Li3CoAl (P4mm) was studied in DFT-PBE, where its density ρ equals 2.27 g/cm³, its signed distance to the hull of all other phases (positive above) equals 100 meV/atom, its energy of cohesion equals 2.79 eV atom⁻¹ and its electronic DOS g(EF) equals 0.53 per eV per atom.